## low-density a-InGaZnO4 model with ρ = 5.24 g·cm⁻³, O atom (bonded to 1 In, 1 Ga and 1 Zn at 1.85 to 2.07 Å), undefected host, quenched structure no. 2
DFT-r2SCAN results
remark: such values missed their lab check; a learned potential made the glass
NQCC C_Q for ¹⁷O: 4.40 MHz
asymmetry parameter of the nuclear quadrupole interaction: 0.53

## non-crystalline In–Ga–Zn oxide with [In]:[Ga]:[Zn] = 4:1:1, O atom (bonded to 2 In, 1 Ga and 1 Zn; 2.80 Å from the defect) at an O vacancy (charge +2; the missing O was bonded to 3 In and 1 Zn; nearest metals Zn at 2.1 Å, In at 2.4 Å, In at 2.7 Å, In at 2.8 Å and Ga at 3.2 Å)
DFT-r2SCAN results
remark: such values missed their lab check; a learned potential made the glass; includes a lasting rearrangement of the glass; the sign means little, as η is near 1
NQCC C_Q for ¹⁷O: 2.10 MHz
asymmetry parameter of the nuclear quadrupole interaction: 0.90

## amorphous In-Ga-Zn oxide (In:Ga:Zn = 2:1:1), O atom (bonded to 3 In and 1 Ga; 2.61 Å from the defect) at interstitial H (charge -1; as H on metal; nearest metals In at 1.8 Å, In at 1.9 Å, Ga at 2.8 Å, In at 3.4 Å and Ga at 3.5 Å)
LAK on r2SCAN geometries results
remark: such values missed their lab check; a learned potential made the glass; usually not the lowest form at this charge; the sign means little, as η is near 1
NQCC C_Q for ¹⁷O: 1.64 MHz

## non-crystalline In–Ga–Zn oxide with [In]:[Ga]:[Zn] = 3:1:1, O atom (bonded to 2 In, 1 Ga and 1 Zn at 1.88 to 2.28 Å) (the lower in coupling of 2 such), undefected host, quenched structure no. 2
HSE06 on r2SCAN geometries results
remark: such values missed their lab check; a learned potential made the glass
NQCC C_Q for ¹⁷O: -3.03 MHz

## indium zinc oxide (amorphous, 1 In per 1 Zn), O atom (bonded to 2 In and 2 Zn at 2.00 to 2.36 Å), undefected host, quenched structure no. 1
DFT-r2SCAN results
remark: such values missed their lab check; a learned potential made the glass
NQCC C_Q for ¹⁷O: -2.93 MHz
asymmetry parameter of the nuclear quadrupole interaction: 0.59

## non-crystalline In–Ga–Zn oxide with [In]:[Ga]:[Zn] = 3:1:2, O atom (bonded to 4 In; 2.76 Å from the defect) at an O vacancy holding one H (charge +1; as H on metal; the missing O was bonded to 2 In, 1 Ga and 1 Zn; nearest metals Zn at 2.0 Å, In at 2.1 Å, Ga at 2.3 Å, In at 2.5 Å and Zn at 3.2 Å)
HSE06 on r2SCAN geometries results
remark: such values missed their lab check; a learned potential made the glass
NQCC C_Q for ¹⁷O: 4.18 MHz

## non-crystalline In–Ga–Zn oxide with [In]:[Ga]:[Zn] = 5:1:6, O atom (bonded to 1 In, 1 Ga and 1 Zn; to 2 In, 1 Ga and 1 Zn without the defect; 2.60 Å from the defect) at an O vacancy holding two H (charge +2; as one H on metal and a hydroxyl; the missing O was bonded to 2 In and 1 Ga; nearest metals Ga at 1.7 Å, In at 2.1 Å, Zn at 3.2 Å, In at 3.3 Å and Zn at 3.4 Å)
LAK on r2SCAN geometries results
remark: such values missed their lab check; a learned potential made the glass
NQCC C_Q for ¹⁷O: 4.15 MHz

## non-crystalline In–Ga–Zn oxide with [In]:[Ga]:[Zn] = 1:3:2, O atom (bonded to 2 Ga and 1 Zn at 1.85 to 2.01 Å), undefected host, quenched structure no. 5
r2SCAN with semicore states results
remark: such values missed their lab check; a learned potential made the glass
NQCC C_Q for ¹⁷O: 3.99 MHz